Relaxed structures from a DFT study of Cr on Ge's site at the Lomer edge dislocation in Ge (Fd-3m)

They can include metastable forms and reference structures, such as a clean host or a free molecule. Learned potentials proposed many of the starting structures, and made any amorphous part.

The defect in the dipole's cell (CrGe559, charge +2, net moment 3.7 μB), relaxed in r2SCAN:
560
Lattice="19.962 -20.1924 -2.0262 19.9653 20.1924 1.9898 0 0 16.0607" pbc="T T T"
Ge 20.055 -18.035 -0.021
Ge 18.167 -16.554 -0.025
Ge 22.157 -16.589 -0.027
Ge 20.502 -12.267 -0.025
Ge 24.511 -12.26 -0.027
Ge 16.598 -12.214 -0.021
Ge 12.661 -12.091 -0.015
Ge 10.644 -10.77 -0.011
Ge 14.669 -10.769 -0.019
Ge 18.569 -10.792 -0.023
Ge 22.509 -10.81 -0.026
Ge 26.576 -10.83 -0.026
Ge 8.645 -6.78 -0.008
Ge 12.64 -6.778 -0.015
Ge 16.521 -6.609 -0.02
Ge 20.402 -6.48 -0.026
Ge 24.45 -6.416 -0.017
Ge 28.584 -6.257 -0.012
Ge 32.689 -6.324 -0.044
Ge 10.642 -5.482 -0.01
Ge 6.778 -5.27 -0.008
Ge 14.51 -5.269 -0.014
Ge 18.36 -5.05 -0.021
Ge 22.342 -5.015 -0.02
Ge 34.838 -4.959 -0.032
Ge 26.413 -4.89 0.019
Ge 30.684 -4.769 0.019
Ge 9.394 -1.315 -0.012
Ge 11.885 -1.317 -0.008
Ge 5.643 -0.821 -0.005
Ge 15.633 -0.821 -0.017
Ge 1.615 -0.744 -0.003
Ge 19.662 -0.739 -0.022
Ge 23.697 -0.672 -0.019
Ge 37.504 -0.69 -0.035
Ge 33.399 -0.57 -0.019
Ge 27.698 -0.561 0.054
Ge 19.687 -19.443 1.986
Ge 22.345 -15.154 1.982
Ge 18.365 -15.135 1.983
Ge 20.401 -13.697 1.981
Ge 24.431 -13.729 1.98
Ge 16.519 -13.587 1.985
Ge 10.643 -9.433 1.996
Ge 14.668 -9.428 1.988
Ge 18.572 -9.395 1.984
Ge 22.513 -9.353 1.98
Ge 26.584 -9.321 1.98
Ge 30.614 -9.318 1.979
Ge 8.627 -8.111 2
Ge 12.661 -8.109 1.994
Ge 16.598 -7.98 1.989
Ge 20.499 -7.909 1.983
Ge 24.512 -7.897 1.981
Ge 28.594 -7.798 1.979
Ge 10.64 -4.18 1.997
Ge 6.872 -3.909 2.001
Ge 14.409 -3.909 1.992
Ge 18.151 -3.633 1.984
Ge 22.126 -3.577 1.981
Ge 35.025 -3.5 1.976
Ge 26.288 -3.316 1.979
Ge 30.747 -3.191 1.981
Ge 8.87 -2.604 1.995
Ge 12.411 -2.605 2
Ge 5.199 -2.218 2.002
Ge 16.083 -2.216 1.992
Ge 20.029 -2.144 1.989
Ge 24.039 -2.096 1.984
Ge 37.185 -2.113 1.971
Cr 28.416 -1.983 1.98
Ge 33.06 -2.024 1.975
Ge 8.277 1.974 1.999
Ge 13.002 1.973 1.995
Ge 4.114 2.114 2.002
Ge 17.166 2.113 1.992
Ge 21.185 2.16 1.988
Ge 25.126 2.226 1.984
Ge 36.063 2.215 1.971
Ge 28.829 2.599 1.977
Ge 32.368 2.58 1.979
Ge 10.639 3.248 1.997
Ge 6.307 3.501 1.998
Ge 14.973 3.497 1.996
Ge 19.087 3.601 1.995
Ge 23.071 3.648 1.992
Ge 26.825 3.9 1.984
Ge 34.37 3.891 1.973
Ge 30.606 4.168 1.978
Ge 8.624 7.84 1.998
Ge 12.668 7.835 1.996
Ge 16.747 7.919 1.994
Ge 20.751 7.919 1.992
Ge 24.653 7.977 1.987
Ge 28.59 8.1 1.981
Ge 10.648 9.35 1.999
Ge 14.684 9.346 1.994
Ge 18.746 9.372 1.994
Ge 22.683 9.397 1.99
Ge 26.584 9.421 1.986
Ge 24.735 13.579 1.987
Ge 16.841 13.738 1.99
Ge 20.864 13.701 1.991
Ge 22.898 15.136 1.989
Ge 18.926 15.162 1.991
Ge 26.415 -4.888 3.94
Ge 30.685 -4.771 3.941
Ge 27.701 -0.561 3.907
Ge 20.056 -18.035 3.994
Ge 18.169 -16.553 3.99
Ge 22.157 -16.588 3.989
Ge 20.502 -12.267 3.989
Ge 24.511 -12.26 3.988
Ge 16.598 -12.214 3.993
Ge 12.662 -12.091 4
Ge 10.645 -10.77 4.004
Ge 14.669 -10.769 3.997
Ge 18.57 -10.792 3.991
Ge 22.509 -10.809 3.987
Ge 26.576 -10.829 3.985
Ge 8.645 -6.78 4.008
Ge 12.641 -6.778 4.001
Ge 16.522 -6.609 3.995
Ge 20.403 -6.479 3.989
Ge 24.452 -6.414 3.975
Ge 28.585 -6.258 3.971
Ge 32.689 -6.324 3.999
Ge 10.643 -5.482 4.005
Ge 6.778 -5.271 4.008
Ge 14.511 -5.269 4.001
Ge 18.361 -5.05 3.993
Ge 22.343 -5.014 3.985
Ge 34.839 -4.959 3.982
Ge 9.394 -1.315 4.003
Ge 11.885 -1.316 4.007
Ge 5.643 -0.821 4.011
Ge 15.634 -0.821 3.998
Ge 1.616 -0.744 4.013
Ge 19.663 -0.739 3.995
Ge 23.697 -0.672 3.985
Ge 37.504 -0.691 3.979
Ge 33.4 -0.57 3.969
Ge 7.867 0.557 4.007
Ge 13.412 0.557 4.003
Ge 3.765 0.696 4.009
Ge 17.514 0.696 4.002
Ge 21.553 0.756 4
Ge 35.615 0.817 3.977
Ge 25.568 0.857 4.012
Ge 29.32 1.268 3.968
Ge 31.83 1.277 3.975
Ge 10.642 4.784 4.005
Ge 6.441 4.965 4.006
Ge 14.845 4.96 4.003
Ge 18.904 5.034 4.001
Ge 22.878 5.061 3.998
Ge 26.736 5.262 3.989
Ge 34.475 5.259 3.978
Ge 30.609 5.472 3.983
Ge 8.594 6.32 4.006
Ge 12.692 6.316 4.004
Ge 16.818 6.454 4.003
Ge 20.846 6.494 4.002
Ge 24.728 6.607 3.997
Ge 28.609 6.768 3.989
Ge 32.608 6.769 3.982
Ge 14.688 10.847 4.003
Ge 18.751 10.823 4.002
Ge 22.685 10.792 3.998
Ge 26.584 10.761 3.994
Ge 24.657 12.208 3.994
Ge 16.755 12.276 4.002
Ge 20.759 12.275 3.999
Ge 12.687 12.369 4.004
Ge 19.134 16.596 4
Ge 23.099 16.554 3.998
Ge 21.222 18.041 3.993
Ge 28.228 -1.939 5.948
Ge 19.684 -19.442 6
Ge 22.345 -15.153 5.997
Ge 18.365 -15.134 5.998
Ge 20.401 -13.696 5.996
Ge 24.431 -13.728 5.995
Ge 16.519 -13.587 5.999
Ge 10.644 -9.433 6.012
Ge 14.668 -9.429 6.004
Ge 18.572 -9.396 5.999
Ge 22.515 -9.352 5.991
Ge 26.583 -9.319 5.99
Ge 30.613 -9.319 5.991
Ge 8.628 -8.111 6.015
Ge 12.662 -8.109 6.009
Ge 16.598 -7.981 6.004
Ge 20.498 -7.91 5.997
Ge 24.514 -7.892 5.985
Ge 28.594 -7.793 5.977
Ge 10.641 -4.18 6.012
Ge 6.87 -3.909 6.017
Ge 14.413 -3.909 6.007
Ge 18.162 -3.633 5.998
Ge 22.153 -3.584 5.993
Ge 26.272 -3.479 5.985
Ge 34.955 -3.492 5.988
Ge 30.612 -3.243 5.963
Ge 8.869 -2.604 6.011
Ge 12.413 -2.605 6.015
Ge 5.193 -2.218 6.017
Ge 16.09 -2.216 6.007
Ge 20.046 -2.146 6.003
Ge 24.071 -2.093 5.991
Ge 37.149 -2.107 5.985
Ge 32.978 -1.972 5.984
Ge 8.277 1.974 6.015
Ge 13.002 1.973 6.011
Ge 4.114 2.114 6.018
Ge 17.167 2.113 6.008
Ge 21.186 2.16 6.004
Ge 25.122 2.237 6.01
Ge 36.065 2.216 5.983
Ge 28.828 2.586 5.979
Ge 32.373 2.58 5.977
Ge 10.639 3.248 6.013
Ge 6.307 3.502 6.013
Ge 14.974 3.497 6.012
Ge 19.087 3.601 6.011
Ge 23.065 3.654 6.015
Ge 26.831 3.899 5.996
Ge 34.373 3.894 5.982
Ge 30.604 4.162 5.983
Ge 8.624 7.841 6.013
Ge 12.668 7.835 6.012
Ge 16.747 7.92 6.011
Ge 20.752 7.92 6.009
Ge 24.653 7.978 6.003
Ge 28.591 8.099 5.996
Ge 10.648 9.35 6.011
Ge 14.684 9.347 6.012
Ge 18.746 9.372 6.01
Ge 22.683 9.398 6.006
Ge 26.585 9.421 6.002
Ge 24.735 13.579 6.003
Ge 16.841 13.739 6.013
Ge 20.864 13.701 6.009
Ge 22.899 15.136 6.004
Ge 18.927 15.162 6.006
Ge 20.056 -18.034 8.01
Ge 18.17 -16.551 8.005
Ge 22.157 -16.587 8.004
Ge 20.502 -12.266 8.004
Ge 24.511 -12.259 8.002
Ge 16.597 -12.216 8.009
Ge 12.66 -12.097 8.015
Ge 10.646 -10.771 8.019
Ge 14.667 -10.772 8.012
Ge 18.568 -10.793 8.007
Ge 22.509 -10.808 8
Ge 26.576 -10.828 7.999
Ge 8.644 -6.779 8.023
Ge 12.64 -6.778 8.016
Ge 16.521 -6.609 8.01
Ge 20.4 -6.482 8.004
Ge 24.435 -6.437 8.001
Ge 28.563 -6.291 7.997
Ge 32.661 -6.302 7.997
Ge 10.642 -5.481 8.02
Ge 6.776 -5.27 8.023
Ge 14.51 -5.269 8.016
Ge 18.36 -5.051 8.008
Ge 22.342 -5.02 8.003
Ge 34.818 -4.952 7.996
Ge 26.404 -4.938 7.996
Ge 30.611 -4.759 7.988
Ge 9.395 -1.315 8.018
Ge 11.886 -1.316 8.022
Ge 5.641 -0.822 8.026
Ge 15.639 -0.821 8.013
Ge 1.611 -0.744 8.028
Ge 19.674 -0.742 8.009
Ge 23.719 -0.687 8.003
Ge 37.497 -0.69 7.994
Ge 27.828 -0.555 7.989
Ge 33.39 -0.557 7.993
Ge 7.866 0.557 8.022
Ge 13.414 0.556 8.018
Ge 3.763 0.696 8.024
Ge 17.52 0.695 8.016
Ge 21.567 0.752 8.012
Ge 25.601 0.83 8.004
Ge 35.614 0.823 7.992
Ge 29.36 1.313 7.995
Ge 31.854 1.31 7.998
Ge 10.642 4.784 8.02
Ge 6.441 4.965 8.021
Ge 14.845 4.96 8.019
Ge 18.905 5.034 8.017
Ge 22.879 5.063 8.019
Ge 26.74 5.262 8.003
Ge 34.475 5.258 7.991
Ge 30.608 5.464 7.995
Ge 8.594 6.32 8.02
Ge 12.691 6.316 8.019
Ge 16.819 6.454 8.02
Ge 20.846 6.496 8.02
Ge 24.73 6.606 8.011
Ge 28.613 6.767 8.003
Ge 32.607 6.766 7.995
Ge 14.691 10.842 8.026
Ge 18.751 10.823 8.019
Ge 22.686 10.792 8.014
Ge 26.586 10.761 8.01
Ge 24.659 12.208 8.01
Ge 16.755 12.273 8.018
Ge 20.76 12.274 8.015
Ge 12.69 12.359 8.023
Ge 19.106 16.597 8.015
Ge 23.088 16.554 8.013
Ge 21.207 18.041 8.009
Ge 19.683 -19.442 10.015
Ge 22.345 -15.152 10.013
Ge 18.365 -15.134 10.015
Ge 20.402 -13.695 10.012
Ge 24.432 -13.727 10.01
Ge 16.519 -13.587 10.018
Ge 10.643 -9.433 10.026
Ge 14.668 -9.429 10.018
Ge 18.571 -9.397 10.015
Ge 22.51 -9.359 10.011
Ge 26.578 -9.328 10.01
Ge 30.609 -9.322 10.009
Ge 8.627 -8.111 10.03
Ge 12.661 -8.109 10.024
Ge 16.597 -7.981 10.018
Ge 20.497 -7.911 10.013
Ge 24.507 -7.904 10.011
Ge 28.587 -7.807 10.01
Ge 10.641 -4.18 10.027
Ge 6.869 -3.908 10.031
Ge 14.414 -3.909 10.023
Ge 18.164 -3.634 10.014
Ge 22.154 -3.589 10.011
Ge 26.272 -3.485 10.009
Ge 34.95 -3.492 10.006
Ge 30.613 -3.237 10.009
Ge 8.869 -2.604 10.025
Ge 12.413 -2.605 10.03
Ge 5.191 -2.218 10.032
Ge 16.092 -2.217 10.023
Ge 20.049 -2.147 10.019
Ge 24.074 -2.099 10.015
Ge 37.145 -2.106 10.001
Ge 28.241 -1.96 10.011
Ge 32.977 -1.967 10.005
Ge 8.277 1.974 10.03
Ge 13.004 1.972 10.025
Ge 4.113 2.114 10.033
Ge 17.171 2.112 10.022
Ge 21.194 2.155 10.018
Ge 25.151 2.218 10.014
Ge 36.065 2.218 10.001
Ge 28.834 2.598 10.007
Ge 32.381 2.594 10.009
Ge 10.639 3.248 10.028
Ge 6.306 3.502 10.028
Ge 14.975 3.497 10.027
Ge 19.093 3.598 10.025
Ge 23.08 3.64 10.022
Ge 26.835 3.905 10.014
Ge 34.381 3.902 10.003
Ge 30.609 4.171 10.009
Ge 8.623 7.84 10.028
Ge 12.667 7.835 10.027
Ge 16.747 7.918 10.029
Ge 20.75 7.923 10.023
Ge 24.656 7.977 10.018
Ge 28.594 8.097 10.012
Ge 14.685 9.343 10.029
Ge 10.645 9.35 10.025
Ge 18.745 9.373 10.025
Ge 22.685 9.396 10.021
Ge 26.588 9.419 10.017
Ge 24.732 13.58 10.018
Ge 16.827 13.743 10.025
Ge 20.856 13.703 10.023
Ge 22.893 15.136 10.019
Ge 18.916 15.163 10.021
Ge 20.055 -18.035 12.025
Ge 18.168 -16.552 12.021
Ge 22.157 -16.588 12.019
Ge 20.502 -12.267 12.022
Ge 24.511 -12.259 12.02
Ge 16.598 -12.214 12.026
Ge 12.662 -12.092 12.03
Ge 10.645 -10.77 12.035
Ge 14.669 -10.769 12.027
Ge 18.569 -10.792 12.023
Ge 22.509 -10.809 12.021
Ge 26.576 -10.828 12.022
Ge 8.643 -6.779 12.038
Ge 12.64 -6.778 12.031
Ge 16.52 -6.61 12.025
Ge 20.4 -6.482 12.02
Ge 24.435 -6.437 12.019
Ge 28.563 -6.291 12.022
Ge 32.661 -6.302 12.018
Ge 10.642 -5.482 12.035
Ge 6.775 -5.27 12.038
Ge 14.51 -5.27 12.032
Ge 18.36 -5.051 12.024
Ge 22.341 -5.02 12.023
Ge 34.818 -4.952 12.015
Ge 26.404 -4.938 12.025
Ge 30.611 -4.759 12.029
Ge 9.395 -1.315 12.034
Ge 11.886 -1.316 12.037
Ge 5.641 -0.822 12.041
Ge 15.639 -0.821 12.028
Ge 1.611 -0.744 12.043
Ge 19.673 -0.742 12.025
Ge 23.719 -0.687 12.024
Ge 37.497 -0.69 12.011
Ge 27.827 -0.555 12.033
Ge 33.389 -0.558 12.017
Ge 7.866 0.557 12.037
Ge 13.414 0.556 12.033
Ge 3.763 0.696 12.039
Ge 17.52 0.695 12.031
Ge 21.567 0.752 12.029
Ge 25.6 0.83 12.027
Ge 35.614 0.823 12.008
Ge 29.359 1.312 12.019
Ge 31.853 1.309 12.02
Ge 10.641 4.784 12.035
Ge 6.441 4.965 12.037
Ge 14.844 4.96 12.033
Ge 18.906 5.031 12.03
Ge 22.879 5.063 12.022
Ge 26.741 5.261 12.024
Ge 34.476 5.258 12.016
Ge 30.609 5.463 12.023
Ge 8.593 6.321 12.036
Ge 12.69 6.315 12.034
Ge 16.822 6.449 12.033
Ge 20.847 6.494 12.027
Ge 24.731 6.605 12.026
Ge 28.614 6.767 12.021
Ge 32.607 6.765 12.015
Ge 18.747 10.825 12.032
Ge 22.684 10.792 12.027
Ge 26.585 10.761 12.023
Ge 14.681 10.852 12.033
Ge 24.657 12.208 12.024
Ge 16.748 12.277 12.032
Ge 20.756 12.275 12.029
Ge 12.671 12.377 12.034
Ge 19.102 16.597 12.03
Ge 23.086 16.554 12.028
Ge 21.204 18.041 12.024
Ge 19.687 -19.443 14.03
Ge 22.345 -15.154 14.028
Ge 18.364 -15.135 14.03
Ge 20.4 -13.697 14.028
Ge 24.431 -13.729 14.026
Ge 16.519 -13.587 14.033
Ge 10.643 -9.433 14.042
Ge 14.668 -9.428 14.034
Ge 18.572 -9.396 14.03
Ge 22.515 -9.352 14.029
Ge 26.583 -9.319 14.031
Ge 30.612 -9.319 14.026
Ge 8.626 -8.111 14.045
Ge 12.661 -8.109 14.039
Ge 16.598 -7.981 14.034
Ge 20.498 -7.91 14.03
Ge 24.513 -7.893 14.036
Ge 28.593 -7.793 14.043
Ge 10.64 -4.18 14.042
Ge 6.869 -3.909 14.046
Ge 14.413 -3.909 14.038
Ge 18.162 -3.634 14.03
Ge 22.153 -3.585 14.029
Ge 26.272 -3.48 14.034
Ge 34.955 -3.492 14.025
Ge 8.869 -2.604 14.04
Ge 12.413 -2.605 14.045
Ge 5.192 -2.218 14.047
Ge 16.09 -2.216 14.038
Ge 20.046 -2.146 14.036
Ge 24.071 -2.094 14.039
Ge 37.148 -2.107 14.017
Ge 32.977 -1.972 14.026
Ge 8.277 1.974 14.045
Ge 13.002 1.972 14.04
Ge 4.113 2.115 14.048
Ge 17.166 2.112 14.037
Ge 21.186 2.159 14.032
Ge 25.121 2.238 14.019
Ge 36.064 2.216 14.019
Ge 28.829 2.584 14.036
Ge 32.373 2.579 14.042
Ge 10.638 3.248 14.042
Ge 6.306 3.502 14.043
Ge 14.973 3.497 14.041
Ge 19.088 3.599 14.039
Ge 23.065 3.654 14.029
Ge 26.832 3.898 14.032
Ge 34.372 3.894 14.024
Ge 30.604 4.16 14.035
Ge 8.623 7.84 14.044
Ge 12.667 7.835 14.041
Ge 16.748 7.917 14.037
Ge 20.752 7.918 14.036
Ge 24.653 7.977 14.032
Ge 28.591 8.099 14.028
Ge 14.685 9.343 14.036
Ge 10.645 9.35 14.045
Ge 18.747 9.37 14.037
Ge 22.683 9.396 14.034
Ge 26.585 9.42 14.031
Ge 24.731 13.58 14.032
Ge 16.827 13.743 14.04
Ge 20.857 13.702 14.038
Ge 22.893 15.136 14.034
Ge 18.916 15.163 14.037
Ge 30.613 -3.243 14.055
Ge 28.228 -1.94 14.074
Ge 13.411 0.557 16.048
Ge 17.513 0.696 16.046
Ge 21.553 0.755 16.041
Ge 35.614 0.817 16.023
Ge 25.567 0.858 16.019
Ge 29.319 1.268 16.048
Ge 31.829 1.277 16.043
Ge 14.844 4.96 16.048
Ge 18.904 5.033 16.045
Ge 22.879 5.06 16.042
Ge 26.736 5.261 16.037
Ge 34.475 5.258 16.029
Ge 30.609 5.472 16.034
Ge 12.691 6.316 16.049
Ge 16.818 6.453 16.047
Ge 20.846 6.493 16.045
Ge 24.728 6.607 16.04
Ge 28.609 6.768 16.036
Ge 32.608 6.769 16.028
Ge 14.692 10.842 16.041
Ge 18.752 10.821 16.045
Ge 22.685 10.791 16.042
Ge 26.584 10.761 16.038
Ge 24.657 12.208 16.039
Ge 16.755 12.272 16.044
Ge 20.759 12.273 16.043
Ge 12.689 12.36 16.045
Ge 19.106 16.597 16.046
Ge 23.088 16.554 16.043
Ge 21.207 18.041 16.039
Ge 7.866 0.557 16.052
Ge 3.765 0.696 16.054
Ge 10.642 4.784 16.05
Ge 6.441 4.965 16.052
Ge 8.594 6.32 16.052
